Calculated properties

With hybrid DFT (HSE06), we obtain for the In1 Nb8 (100) surface (space group No. 139) (d_slab = 14.7 Å) a density of states N(E) averaged over approximately EF ± 0.2 eV of 0.878 states/eV per atom.

With DFT (r2SCAN), we obtain for a (010)-oriented film of Ag1 In5 (~13 Å thick) (remark: doubtful) a density of states N(E) averaged over approximately EF ± 0.2 eV of 0.404 states/eV per atom.